Calculated properties

1. LuCsO₂ (P6₃/mmc, No. 194): PET-OMAD-S (machine-learned potential) bulk modulus K 109 GPa
2. PtBa₃N (Pm-3m, No. 221): PET-OMAD-S (machine-learned potential) bulk modulus K 37 GPa
3. chalcopyrite GaCuSe₂, external pressure of 1 GPa: r2SCAN bulk modulus K 75 GPa; vs expt.: GaCuSe2 (chalcopyrite, I-42d) at ambient pressure: bulk modulus 71 GPa
4. Ga₂In₅N₃As₄ (R3m, No. 160): PET-OMAD-S (machine-learned potential) bulk modulus K 73 GPa
5. Au₅Ta (C2/m, No. 12): PET-OMAD-S (machine-learned potential) bulk modulus K 169 GPa
6. KRb₅O₂Te (P4/mmm, No. 123): HISS bulk modulus K 18 GPa
7. BiSnNb₆ (Pm-3, No. 200): MACE-MPA-0 (machine-learned potential) bulk modulus K 155 GPa
8. ZnNa₂SiSe₂S₂ (C2, No. 5): HSE06 (remark: doubtful: it relaxed to a cell whose proportions differ from the given one's by over 8%) bulk modulus K 32 GPa